First-principles data

[r²SCAN] tetragonal Ag4YSr3 (space group P4/mmm): reflectance at a wavelength of 450 nm = 44 %, reflectance at a wavelength of 550 nm = 41 %, reflectance at a wavelength of 633 nm = 35 %, reflectance at a wavelength of 650 nm = 36 %
[r²SCAN] Hf2ZrC2 (space group R-3m): reflectance at a wavelength of 450 nm = 43 %, reflectance at a wavelength of 550 nm = 44 %, reflectance at a wavelength of 633 nm = 43 %, reflectance at a wavelength of 650 nm = 42 %
[r²SCAN] tetragonal Mn5MoW2B2 (space group P4/mbm): Drude plasma energy ħΩ_p = 2.43 eV, Fermi velocity v_F (rms) = 2.12 ×10⁵ m/s, product of resistivity and mean free path = 19.3 ×10⁻¹⁶ Ω m², ω_p,min = 1.82 eV, maximum Drude plasma frequency = 3.33 eV, resistivity–mean free path product along the best axis = 10.9 ×10⁻¹⁶ Ω m²
[r²SCAN] CaY2Ag3 (space group P-3m1): CIELAB lightness L* = 71, colour parameter a* = -4, color parameter b* = 4, C*_ab = 6
[r²SCAN] cubic AlRhRuMn (space group F-43m): avg. Bader vol. (Mn) = 9.8 Å^3, avg. Bader vol. (Ru) = 19.2 Å^3, avg. Bader vol. (Rh) = 19.0 Å^3, avg. Bader vol. (Al) = 5.5 Å^3
[r²SCAN] KAg3Mn(CN)6 (space group P312): bulk modulus K = 27 GPa
[r2SCAN+U] rhombohedral VTlCs2F6 (space group R-3m): EFG tensor eigenvalue V_zz for Cs = 0.68 ×10²¹ V/m², electric field gradient asymmetry η at the cesium nucleus = 0.00, absolute value of eQV_zz/h at the cesium nucleus = 0.056 MHz, maximum cesium nuclear quadrupole resonance (NQR) frequency = 0.012 MHz, EFG tensor eigenvalue V_zz for Tl = -0.33 ×10²¹ V/m², electric field gradient asymmetry η at the thallium nucleus = 0.00
[r²SCAN] hexagonal Ni7Ge4 (space group P-6m2): average volume per atom = 12.1 A^3/atom
[HSE] monoclinic FeMgP4O12 (space group C2/c): magnitude of the largest Fe magnetic moment within atomic spheres = 3.46 μ_B
[r2SCAN+rVV10] BaLaNi2Sb2 (space group P-3m1): avg. Bader vol. (Ba) = 28.0 Å^3, avg. Bader vol. (La) = 22.4 Å^3, avg. Bader vol. (Ni) = 19.3 Å^3, avg. Bader vol. (Sb) = 32.2 Å^3
[r²SCAN] SrLa3Pd8 (space group P3m1): ρλ figure of merit along the worst transport axis = 27.0 ×10⁻¹⁶ Ω m²
[HSE] monoclinic PuSr3Na2O6 (space group C2/m): calculated energy band gap = 3.40 eV